{"formula": "WC-type MoN", "sg": "P-6m2", "xc": "MS2", "calculated band gap [eV]": 0.00, "observed": "MoN (hexagonal, ordered, P63mc): band gap = 0 eV (a metal, no gap)"}